DFT (r2SCAN) run on Zn₄Pd₃ (Immm) (remark: metallic, and in good metals electrons carry most of the heat) finished: bulk over shear modulus = 3.12, longitudinal sound speed = 4.66 km/s, transverse sound speed = 2.21 km/s, mean sound speed = 2.48 km/s, Debye temperature = 307 K, minimum lattice thermal conductivity = 0.87 W/(m K)
DFT (r2SCAN) run on Al₂AuPtCa (P4/nmm) (remark: metallic, and in good metals electrons carry most of the heat) finished: bulk over shear modulus = 4.69, longitudinal sound speed = 3.96 km/s, transverse sound speed = 1.62 km/s, mean sound speed = 1.83 km/s, Debye temperature = 202 K, minimum lattice thermal conductivity = 0.55 W/(m K)
r2SCAN+rVV10 run on Mo₂TaSe₄S₂ (R3m) (remark: metallic, and in good metals electrons carry most of the heat) finished: bulk over shear modulus = 1.57, longitudinal sound speed = 3.77 km/s, transverse sound speed = 2.21 km/s, mean sound speed = 2.45 km/s, Debye temperature = 268 K, minimum lattice thermal conductivity = 0.61 W/(m K)
r2SCAN+U run on V₂O₃F₃ (P1) finished: bulk over shear modulus = 0.69, longitudinal sound speed = 5.31 km/s, transverse sound speed = 3.73 km/s, mean sound speed = 4.05 km/s, Debye temperature = 522 K, minimum lattice thermal conductivity = 1.3 W/(m K)
DFT (r2SCAN) run on NiMg₃Ca (Cmmm) (remark: metallic, and in good metals electrons carry most of the heat) finished: bulk over shear modulus = 1.80, longitudinal sound speed = 5.40 km/s, transverse sound speed = 3.05 km/s, mean sound speed = 3.39 km/s, Debye temperature = 359 K, minimum lattice thermal conductivity = 0.81 W/(m K)
DFT (r2SCAN) run on SmIrSi3 (I4mm) (remark: metallic, and in good metals electrons carry most of the heat) finished: bulk over shear modulus = 1.99, longitudinal sound speed = 5.30 km/s, transverse sound speed = 2.91 km/s, mean sound speed = 3.24 km/s, Debye temperature = 372 K, minimum lattice thermal conductivity = 0.92 W/(m K)
DFT (r2SCAN) run on RhNi₂Nb₂ (P4/mbm) (remark: metallic, and in good metals electrons carry most of the heat) finished: bulk over shear modulus = 2.27, longitudinal sound speed = 6.22 km/s, transverse sound speed = 3.28 km/s, mean sound speed = 3.67 km/s, Debye temperature = 452 K, minimum lattice thermal conductivity = 1.2 W/(m K)
DFT (r2SCAN) run on Ti₅Hf (Immm) (remark: metallic, and in good metals electrons carry most of the heat) finished: bulk over shear modulus = 1.65, longitudinal sound speed = 5.44 km/s, transverse sound speed = 3.15 km/s, mean sound speed = 3.50 km/s, Debye temperature = 396 K, minimum lattice thermal conductivity = 0.94 W/(m K)
DFT (r2SCAN) run on In₂ZnAu (Amm2) (remark: metallic, and in good metals electrons carry most of the heat) finished: bulk over shear modulus = 3.03, longitudinal sound speed = 3.15 km/s, transverse sound speed = 1.51 km/s, mean sound speed = 1.69 km/s, Debye temperature = 183 K, minimum lattice thermal conductivity = 0.45 W/(m K)
r2SCAN+rVV10 run on C5H10 (P21/c) finished: bulk over shear modulus = 1.53, longitudinal sound speed = 4.14 km/s, transverse sound speed = 2.44 km/s, mean sound speed = 2.71 km/s, Debye temperature = 417 K, minimum lattice thermal conductivity = 1.3 W/(m K)
DFT (r2SCAN) run on Y4GeAs2 (I-42d) (remark: metallic, and in good metals electrons carry most of the heat) finished: bulk over shear modulus = 2.04, longitudinal sound speed = 4.71 km/s, transverse sound speed = 2.56 km/s, mean sound speed = 2.86 km/s, Debye temperature = 295 K, minimum lattice thermal conductivity = 0.66 W/(m K)
DFT (r2SCAN) run on In₂Pt₉V (P4/mmm) (remark: metallic, and in good metals electrons carry most of the heat) finished: bulk over shear modulus = 2.91, longitudinal sound speed = 4.32 km/s, transverse sound speed = 2.10 km/s, mean sound speed = 2.35 km/s, Debye temperature = 280 K, minimum lattice thermal conductivity = 0.76 W/(m K)
DFT (r2SCAN) run on α-Y₂Si₂O₇ finished: bulk over shear modulus = 2.46, longitudinal sound speed = 6.96 km/s, transverse sound speed = 3.57 km/s, mean sound speed = 4.00 km/s, Debye temperature = 521 K, minimum lattice thermal conductivity = 1.5 W/(m K)
DFT (r2SCAN) run on GaYbGe (P6₃/mmc) (remark: metallic, and in good metals electrons carry most of the heat) finished: bulk over shear modulus = 1.62, longitudinal sound speed = 3.63 km/s, transverse sound speed = 2.11 km/s, mean sound speed = 2.34 km/s, Debye temperature = 253 K, minimum lattice thermal conductivity = 0.57 W/(m K)
DFT (r2SCAN) run on Zn₂Ir₃Mn (Cmmm) (remark: metallic, and in good metals electrons carry most of the heat) finished: bulk over shear modulus = 2.24, longitudinal sound speed = 4.88 km/s, transverse sound speed = 2.58 km/s, mean sound speed = 2.89 km/s, Debye temperature = 360 K, minimum lattice thermal conductivity = 0.98 W/(m K)
DFT (r2SCAN) run on Cs2SrPuO6 (Fm-3m) finished: bulk over shear modulus = 1.95, longitudinal sound speed = 4.22 km/s, transverse sound speed = 2.33 km/s, mean sound speed = 2.60 km/s, Debye temperature = 293 K, minimum lattice thermal conductivity = 0.71 W/(m K)
r2SCAN+U run on Fe9Ga7O24 (P1) finished: bulk over shear modulus = 2.56, longitudinal sound speed = 7.33 km/s, transverse sound speed = 3.71 km/s, mean sound speed = 4.16 km/s, Debye temperature = 566 K, minimum lattice thermal conductivity = 1.7 W/(m K)
DFT (r2SCAN) run on Sr₂LiSi₃ (Fddd) (remark: metallic, and in good metals electrons carry most of the heat) finished: bulk over shear modulus = 1.26, longitudinal sound speed = 5.66 km/s, transverse sound speed = 3.52 km/s, mean sound speed = 3.88 km/s, Debye temperature = 400 K, minimum lattice thermal conductivity = 0.85 W/(m K)
DFT (r2SCAN) run on Ga₃Co₂La₃ (C2/m) (remark: metallic, and in good metals electrons carry most of the heat) finished: bulk over shear modulus = 2.10, longitudinal sound speed = 3.91 km/s, transverse sound speed = 2.11 km/s, mean sound speed = 2.36 km/s, Debye temperature = 251 K, minimum lattice thermal conductivity = 0.58 W/(m K)
DFT (r2SCAN) run on Ga₈IrY₂ (P4/mmm) (remark: metallic, and in good metals electrons carry most of the heat) finished: bulk over shear modulus = 1.84, longitudinal sound speed = 4.48 km/s, transverse sound speed = 2.51 km/s, mean sound speed = 2.80 km/s, Debye temperature = 315 K, minimum lattice thermal conductivity = 0.76 W/(m K)
r2SCAN+U run on RbCr(C2O4)2·2H2O (C2/m) finished: bulk over shear modulus = 1.90, longitudinal sound speed = 3.92 km/s, transverse sound speed = 2.18 km/s, mean sound speed = 2.42 km/s, Debye temperature = 313 K, minimum lattice thermal conductivity = 0.87 W/(m K)
r2SCAN+U run on RuFeLaSrO₆ (Pc) finished: bulk over shear modulus = 2.39, longitudinal sound speed = 6.51 km/s, transverse sound speed = 3.38 km/s, mean sound speed = 3.78 km/s, Debye temperature = 489 K, minimum lattice thermal conductivity = 1.4 W/(m K)
DFT (r2SCAN) run on Cu2GeS3 (Cmc21) finished: bulk over shear modulus = 2.20, longitudinal sound speed = 5.41 km/s, transverse sound speed = 2.88 km/s, mean sound speed = 3.22 km/s, Debye temperature = 363 K, minimum lattice thermal conductivity = 0.89 W/(m K); vs observed: Cu2GeS3 (Cc): Debye temperature 254 K (300 K); Cu2GeS3 (high-temperature cubic, F-43m): longitudinal speed of sound 5.66 km/s (polycrystal, ultrasonic)
DFT (r2SCAN) run on Ti₅Te₄ (I4/m) finished: bulk over shear modulus = 1.44, longitudinal sound speed = 3.61 km/s, transverse sound speed = 2.17 km/s, mean sound speed = 2.40 km/s, Debye temperature = 251 K, minimum lattice thermal conductivity = 0.54 W/(m K)